Simulation summary

B2GP-PLYP-D3(BJ)//ωB97X-D3(BJ) run on gas-phase dissociative ionization e⁻ + RhCp(CO)(OH2) → RhCp(OH2)⁺ + CO + 2 e⁻ (remark: not checked against measurements) finished: 0 K thermochemical threshold energy = 8.19 eV
r2SCAN-D4//ωB97X-D3(BJ) run on the gas-phase dissociative ionization e⁻ + iPrNH2 → iPr + NH2⁺ + 2 e⁻, parent molecule: isopropylamine finished: 0 K thermochemical threshold energy = 14.30 eV
B2GP-PLYP-D3(BJ)//ωB97X-D3(BJ) run on gas-phase dissociative electron attachment e⁻ + Si(CH2Ph)Cl3 → Si(CH2Ph)Cl2 + Cl⁻ (remark: not checked against measurements) finished: 0 K thermochemical threshold energy = 1.21 eV
ωB97M-V//ωB97X-D3(BJ) run on gas-phase dissociative ionization e⁻ + SiEtCl2 → SiEtCl + Cl⁺ + 2 e⁻ (remark: not checked against measurements) finished: 0 K thermochemical threshold energy = 16.27 eV
B2GP-PLYP-D3(BJ)//ωB97X-D3(BJ) run on gas-phase dissociative ionization e⁻ + Zn(allyl)Me → Zn(allyl) + CH3⁺ + 2 e⁻ (remark: not checked against measurements) finished: 0 K thermochemical threshold energy = 12.73 eV
B2GP-PLYP-D3(BJ)//ωB97X-D3(BJ) run on electron-impact ion-pair formation from gas-phase C₂HF giving C₂F⁺ and H⁻, parent molecule: fluoroacetylene (remark: not checked against measurements) finished: 0 K thermochemical threshold energy = 16.43 eV
ωB97M-V//ωB97X-D3(BJ) run on gas-phase ion-pair formation e⁻ + Zr(NMe2)2(OH)2 → Zr(NMe2)2(OH)⁺ + OH⁻ + e⁻ (remark: not checked against measurements) finished: 0 K thermochemical threshold energy = 9.23 eV
ωB97M-V//ωB97X-D3(BJ) run on gas-phase dissociative ionization e⁻ + SiCl2(NMe2)2 → SiCl(NMe2)2⁺ + Cl + 2 e⁻ (remark: not checked against measurements) finished: 0 K thermochemical threshold energy = 10.70 eV
B2GP-PLYP-D3(BJ)//ωB97X-D3(BJ) run on Li⁺ + Cl⁻ ion-pair channel in gas-phase electron–LiCl collisions (remark: not checked against measurements) finished: 0 K thermochemical threshold energy = 6.65 eV
r2SCAN-D4//ωB97X-D3(BJ) run on reaction GeCl(NH₂)₂(g) + e⁻ → GeCl(NH₂)(g) + NH₂⁻(g) (remark: not checked against measurements) finished: 0 K thermochemical threshold energy = 0.93 eV
r2SCAN-D4//ωB97X-D3(BJ) run on gas-phase GaH₂⁺ production via e⁻ + GaH₂(OH) → GaH₂⁺ + OH + 2e⁻ (remark: not checked against measurements) finished: 0 K thermochemical threshold energy = 11.63 eV
B2GP-PLYP-D3(BJ)//ωB97X-D3(BJ) run on the gas-phase dissociative ionization e⁻ + WF6(NHMe2) → WF5(NHMe2)⁺ + F + 2 e⁻ (remark: not checked against measurements) finished: 0 K thermochemical threshold energy = 11.66 eV